DFT results

GGA-PBE predicts that Zn2HgCd3Se6 [Cm, #8] has a formation energy of -0.56 eV atom⁻¹.

PET-MAD-S 1.6 (machine-learned potential) predicts that beta-germanium nitride [P6_3/m, #176] has a formation energy of -0.19 eV atom⁻¹. Experimentally, Ge3N4 (phase not stated) has a formation enthalpy of -15.7 kcal/mol (298 K).

GGA-PBEsol predicts that NiCoTiSi6 [Imm2, #44] has a formation energy of -0.43 eV atom⁻¹.

MS2 predicts that Hf3WO8 [Amm2] (remark: doubtful: it includes the strain energy of another functional's geometry) has a formation energy of -3.08 eV atom⁻¹.

r²SCAN predicts that VHfCa2O6 [P4/mmm, #123] (remark: doubtful: it includes the strain energy of another functional's geometry) has a formation energy of -3.18 eV atom⁻¹.

LDA predicts that Rh4SiAs [R-3m] (remark: doubtful: it includes the strain energy of another functional's geometry) has a formation energy of -0.55 eV atom⁻¹.

PET-OMAD-S (machine-learned potential) predicts that InSc4N5 [I4/mmm, #139] has a formation energy of -1.62 eV atom⁻¹.

GGA-PBEsol predicts that AlSrGe [P-6m2, #187] has a formation energy of -0.50 eV atom⁻¹.